DFT results

pristine W(110), reaction HfCl4 → HfCl3* + Cl* at a full inhibitor layer of butylsilane (bound by SiH3(nBu) → SiC4H11* + ½ H2; 4.7 per nm²), less one molecule per cell,, surface cell area 1.48 nm² by rev-vdW-DF2//r2SCAN+rVV10 (remark: not checked against measurements; from a constrained structure, not a true saddle; the reference layer relaxed to a lower form; the top may be a constrained point on the way into the layer) => ΔETS (vs. separated reactants) 0.10 eV, TS energy on the inhibited surface relative to that on the uninhibited surface, each at its best site 2.72 eV
amorphous SiO2 with 4.1 OH per nm², reaction O-[C3H9Si]* + SiH2I2 → O-SiH2I* + [C3H9Si]I at a full inhibitor layer of (dimethylamino)trimethylsilane (bound by SiMe3(NMe2) + H* → SiC3H9* + C2H7N; 2.8 per nm²), 1.45 nm² cell, gas at 10 Pa by transition-state theory on optB88-vdW//r2SCAN+rVV10 (remark: not checked against measurements; one patch of a glass that a learned potential made; the slab has a lower form; with estimated vibrations) => log10 of the net rate per site in s⁻¹ at 250 °C, ignoring competing reactions -17.6, log10 of the net rate per site in s⁻¹ at 400 °C, ignoring competing reactions -13.9, log10 of the net rate per site in s⁻¹ at 550 °C, ignoring competing reactions -11.5
bare TiN(100), reaction [C6H13BO2]* + Ru(tmm)(CO)3 → [C6H13BO2]Ru(tmm)(CO)2* + CO (Ru(tmm)(CO)3 = tricarbonyl(trimethylenemethane)ruthenium) at a full inhibitor layer of pinacolborane (bound by HBpin → HBpin*; 2.2 per nm²), less one molecule per cell,, 1.78 nm² cell by optB88-vdW//r2SCAN+rVV10 (remark: not checked against measurements; from a constrained structure, not a true saddle; its electronic state is in doubt) => ΔETS (vs. separated reactants) 1.44 eV, reaction barrier from the adsorbed state 2.72 eV
a-HfO₂ (6.7 OH/nm²), reaction O-H* + MoO2Cl2 → O-MoO2Cl* + HCl at a full inhibitor layer of bis(dimethylamino)dimethylsilane (bound by SiMe2(NMe2)2 + H* → SiC4H12N* + C2H7N; 1.7 per nm²), surface cell area 1.19 nm² by HSE06-D3(BJ)//r2SCAN+rVV10 (remark: not checked against measurements; a structure isn't fully relaxed; one patch of a glass that a learned potential made) => ΔEr for forming the adsorbed products from the non-interacting reactants -0.97 eV
pristine Ru(0001), reaction [C6H15O3Si]* + Ru(PhEt)(Et-chd) → [C6H15O3Si]Ru(PhEt)* + Et-chd (Ru(PhEt)(Et-chd) = (1-ethyl-1,4-cyclohexadiene)(ethylbenzene)ruthenium) at a full inhibitor layer of trimethoxy(propyl)silane (bound by Si(nPr)(OMe)3 → SiC6H15O3* + ½ H2; 1.9 per nm²), 1.57 nm² supercell, gas pressure 10 Pa by transition-state theory on optB88-vdW//r2SCAN+rVV10 (remark: not checked against measurements; from a constrained structure, not a true saddle; the products lie above the transition state; with estimated vibrations) => decadic logarithm of the reaction probability per incident molecule at 250 °C -18.8
pristine Cu(100), full inhibitor layer of butanethiol (bound by BuSH → C4H9S* + ½ H2), 1.01 nm² surface unit cell, packing density 5.9 molecules/nm² by r2SCAN+rVV10 => mean interatomic distance of the S-Cu bonds to the surface 2.34 Å, average total Bader charge of the largest chemisorbed fragment of a molecule -0.44 e, change in the cell's dipole moment from the uninhibited surface (positive if its positive end points outward) 1.08 e Å
Si(100)-2×1 fully covered by H–Si–Si–OH dimers with the same orientation along the row, MoCl5 adsorbed on a full inhibitor layer of (dimethylamino)trimethylsilane (bound by SiMe3(NMe2) + H* → SiC3H9* + C2H7N; 3.4 per nm²), less one molecule per cell,, surface cell area 1.18 nm² by optB88-vdW//r2SCAN+rVV10 (remark: not checked against measurements; an electron may have moved between the precursor and the surface) => molecular adsorption energy (negative if bound) -1.33 eV
a-Al₂O₃ (7.2 OH/nm²), reaction WOCl4 → WOCl3* + Cl* at a full inhibitor layer of aniline (bound by aniline + OH* → C6H6N* + H2O; 4.5 per nm²), 1.11 nm² supercell, gas pressure 10 Pa by transition-state theory on r2SCAN+rVV10 (remark: not checked against measurements; from a constrained structure, not a true saddle; one patch of a glass that a learned potential made; the final products' energy is unknown; the slab has a lower form; with estimated vibrations) => log10 of the net rate per site in s⁻¹ at 250 °C, ignoring competing reactions -38.9, log10 of the net rate per site in s⁻¹ at 400 °C, ignoring competing reactions -30.7, log10 of the net rate per site in s⁻¹ at 550 °C, ignoring competing reactions -25.4
non-crystalline Si₃N₄ with 4.3 surface NH₂ and 4.3 surface NH per square nanometer, reaction [C4H10O3Si]H* + Ru(EtCp)2 → [C4H10O3Si]Ru(EtCp)* + EtCpH (Ru(EtCp)2 = bis(ethylcyclopentadienyl)ruthenium) at a full inhibitor layer of butyltrihydroxysilane (bound by Si(nBu)(OH)3 + NH2* → SiC4H11O3* + NH3; 3.4 per nm²), 1.16 nm² supercell, gas pressure 10 Pa by transition-state theory on r2SCAN+rVV10 (remark: not checked against measurements; its edge-sharing tetrahedra may be unusually reactive; one patch of a glass that a learned potential made; the slab has a lower form; with estimated vibrations) => log10[k_des(product) (s⁻¹)] at 250 °C 10.6